Na3Zn4F12 (#204) | DFT (r2SCAN) | N(EF): 0.26 per eV per atom
SrNi4As2 (#65) | DFT (r2SCAN) | N(EF): 0.90 per eV per atom
CaIn3Sn (#63) | DFT (r2SCAN) | N(EF): 0.36 per eV per atom
YPtCuSn2 (#119) | DFT (r2SCAN) | N(EF): 0.35 per eV per atom
RbBaCrS4 (#11) | r²SCAN+rVV10 | N(EF): 0.35 per eV per atom
BaPtCuAl (#160) | DFT (r2SCAN) | N(EF): 0.59 per eV per atom
RhCuSn4 (#140) | DFT (r2SCAN) | N(EF): 0.26 per eV per atom
Sc2Zr3Zn3 (#71) | DFT (r2SCAN) | N(EF): 0.71 per eV per atom
Ti2V2Al (#139) | DFT (r2SCAN) | N(EF): 0.83 per eV per atom
LaCe2Cu4Si4 (#71) | DFT (r2SCAN) | N(EF): 0.62 per eV per atom
Ba2ZnSi3 (#69) | DFT (r2SCAN) | N(EF): 0.49 per eV per atom
LuIn2Sn (#123) | DFT (r2SCAN) | N(EF): 0.43 per eV per atom
PdPtBi6 (C2/m) | r²SCAN+rVV10 | N(EF): 0.51 per eV per atom
U2Co2Al (#127) | DFT (r2SCAN) | N(EF): 0.82 per eV per atom
TiRhSn (P-62m) | DFT (r2SCAN) | N(EF): 0.34 per eV per atom
Pd6CuIn5 (#71) | DFT (r2SCAN) | N(EF): 0.36 per eV per atom
CaNiPt (Imma) | DFT (r2SCAN) | N(EF): 0.88 per eV per atom
HoCo4B4 (#137) | DFT (r2SCAN) | N(EF): 0.35 per eV per atom
EuBiSb (#63) | r²SCAN+rVV10 | N(EF): 0.43 per eV per atom
Y3AlN2 (P63/mmc) | DFT (r2SCAN) | N(EF): 0.34 per eV per atom
VCr5Rh6 (Immm) | DFT (r2SCAN) | N(EF): 0.91 per eV per atom
MgNi5As3 (#63) | DFT (r2SCAN) | N(EF): 0.47 per eV per atom
V3Mo2Al (#123) | DFT (r2SCAN) | N(EF): 0.65 per eV per atom
Y2CoC (#71) | r²SCAN+rVV10 | N(EF): 0.58 per eV per atom
VMoPt6 (#12) | DFT (r2SCAN) | N(EF): 0.53 per eV per atom
SrBi2Cu2O4Se2 (#139) | r²SCAN+rVV10 | N(EF): 0.55 per eV per atom
Mg3Rh3In2 (#47) | DFT (r2SCAN) | N(EF): 0.30 per eV per atom
CrCoIr6 (P-6m2) | DFT (r2SCAN) | N(EF): 0.75 per eV per atom
NbCr (#221) | DFT (r2SCAN) | N(EF): 0.97 per eV per atom
Y2VRu3 (P63/mmc) | DFT (r2SCAN) | N(EF): 0.64 per eV per atom
ScPd4 (#74) | DFT (r2SCAN) | N(EF): 0.56 per eV per atom
Mg2Cu2Si (#15) | DFT (r2SCAN) | N(EF): 0.26 per eV per atom